Simulation summary

O vacancy with 2 added F atoms near the amorphous HfO2/amorphous InGa3Zn2O8 interface, 0.1 Å into the a-HfO2 from interface 2 / HSE06 (remark: one site in one model; includes a wider rearrangement of the stack; not checked against measurements) / binding energy against dissociation into 2 free F atoms (positive = bound), with charge +1 conserved: 8.15 eV